{"formula": "Bi1 Ga1 O3", "sg": "R-3, No. 148", "xc": "r2SCAN + SOC", "spin splitting ΔEVB [meV]": 0.00, "valence-band spin-splitting strength αv [eV Å]": 0.00, "spin splitting ΔCB [meV]": 0.00, "spin-splitting strength α in the conduction band [eV Å]": 0.00}